{"compound": "TaGe", "space_group": "F-43m, cubic", "method": "rSCAN", "density of electronic states g(E) within roughly 0.2 eV on either side of the Fermi level [states/eV per atom]": 0.696, "mean Fermi speed [10⁵ m/s]": 4.250}
{"compound": "Ni₂ThGe₂", "space_group": "I4/mmm, tetragonal", "method": "PBEsol", "density of electronic states g(E) within roughly 0.2 eV on either side of the Fermi level [states/eV per atom]": 0.571}
{"compound": "CoNiB₂", "space_group": "P2₁/m, monoclinic", "system": "-1.5% strain along [100], no Poisson relaxation", "method": "LDA (VWN)", "density of electronic states g(E) within roughly 0.2 eV on either side of the Fermi level [states/eV per atom]": 0.480}
{"compound": "K", "space_group": "Im-3m, cubic", "method": "LDA+SOC", "density of electronic states g(E) within roughly 0.2 eV on either side of the Fermi level [states/eV per atom]": 0.741, "mean Fermi speed [10⁵ m/s]": 8.289}